Simulation summary

the gas-phase ion-pair formation e⁻ + Ti(C5Me5)(OMe)2 → Ti(C5Me5)(OMe)⁺ + OCH3⁻ + e⁻ was studied in PBE0-D3(BJ)//ωB97X-D3(BJ) (remark: not checked against measurements), where its 0 K thermochemical limit for the reaction equals 8.39 eV.

Within B2GP-PLYP-D3(BJ)//ωB97X-D3(BJ), the gas-phase ion-pair formation e⁻ + SiMe2Cl2 → SiMe2Cl⁺ + Cl⁻ + e⁻ (remark: not checked against measurements) is found to have a 0 K thermochemical limit for the reaction of 8.04 eV.

the gas-phase ion-pair formation e⁻ + ReO2(NMe2) → ReO(NMe2)⁺ + O⁻ + e⁻ was studied in B2GP-PLYP-D3(BJ)//ωB97X-D3(BJ) (remark: not checked against measurements), where its 0 K thermochemical limit for the reaction equals 13.42 eV.

RuI(CO)4⁺ formation from gas-phase RuI2(CO)4 (e⁻ + RuI2(CO)4 → RuI(CO)4⁺ + I + 2e⁻) was studied in B2GP-PLYP-D3(BJ)//ωB97X-D3(BJ) (remark: not checked against measurements; includes a large, rough spin-orbit shift), where its 0 K thermochemical limit for the reaction equals 9.76 eV.

Al(AsH3)⁺ formation from gas-phase AlH(AsH3) (e⁻ + AlH(AsH3) → Al(AsH3)⁺ + H + 2e⁻) was studied in CCSD(T)//ωB97X-D3(BJ) (remark: not checked against measurements; the neutral has a lower form), where its 0 K thermochemical limit for the reaction equals 8.45 eV.

Within r²SCAN-D4//ωB97X-D3(BJ), RuF2(OH)⁺ formation from gas-phase RuF3(OH) (e⁻ + RuF3(OH) → RuF2(OH)⁺ + F + 2e⁻) (remark: not checked against measurements; a ground state's spin is unsure) is found to have a 0 K thermochemical limit for the reaction of 13.37 eV.

the gas-phase electron-impact dissociative ionization e + WO(NH2)2 → WO(NH2)⁺ + NH2 + 2e was studied in r²SCAN-D4//ωB97X-D3(BJ) (remark: not checked against measurements; a ground state's spin is unsure), where its 0 K thermochemical limit for the reaction equals 12.02 eV.

Within r²SCAN-D4//ωB97X-D3(BJ), the loss of Cl⁻ from PbCl2 on gas-phase electron attachment to leave neutral PbCl (remark: not checked against measurements) is found to have a 0 K thermochemical limit for the reaction of -0.12 eV.

Within PBE0-D3(BJ)//ωB97X-D3(BJ), the gas-phase dissociative ionization e⁻ + SnMe2(OMe)2 → SnMe2(OMe)⁺ + OCH3 + 2 e⁻ (remark: not checked against measurements) is found to have a 0 K thermochemical limit for the reaction of 9.75 eV.

Within PBE0-D3(BJ)//ωB97X-D3(BJ), the gas-phase dissociative ionization e⁻ + CF3CH2 → CF3CH⁺ (rearranged) + H + 2 e⁻ (parent molecule: 2,2,2-trifluoroethyl radical) (remark: not checked against measurements) is found to have a 0 K thermochemical limit for the reaction of 12.25 eV.

the gas-phase ion-pair formation e⁻ + SiF(NH2) → SiF⁺ + NH2⁻ + e⁻ was studied in PBE0-D3(BJ)//ωB97X-D3(BJ) (remark: not checked against measurements), where its 0 K thermochemical limit for the reaction equals 11.49 eV.

the loss of Cl⁻ from SiCl2(C2H4) on gas-phase electron attachment to leave neutral SiCl(C2H4) was studied in CCSD(T)//ωB97X-D3(BJ) (remark: not checked against measurements), where its 0 K thermochemical limit for the reaction equals 1.06 eV.

Within CCSD(T)//ωB97X-D3(BJ), the appearance of H⁺ from gaseous CHF2CN under electron impact (co-products: CF2CN + 2 e⁻) (parent molecule: difluoroacetonitrile) is found to have a 0 K thermochemical limit for the reaction of 17.76 eV.

Within r²SCAN-D4//ωB97X-D3(BJ), the appearance of Br⁺ from gaseous SiHBrI2 under electron impact (co-products: SiHI2 + 2 e⁻) (remark: not checked against measurements) is found to have a 0 K thermochemical limit for the reaction of 15.46 eV.

Within ωB97M-V//ωB97X-D3(BJ), the electron-impact fragmentation of IrOBr4 gas into the cation IrBr4⁺ and the atomic anion O⁻ (remark: not checked against measurements) is found to have a 0 K thermochemical limit for the reaction of 10.31 eV.

Within ωB97M-V//ωB97X-D3(BJ), the gas-phase dissociative ionization e⁻ + AlH3(OMe2) → AlH2(OMe2) + H⁺ + 2 e⁻ (remark: not checked against measurements) is found to have a 0 K thermochemical limit for the reaction of 17.28 eV.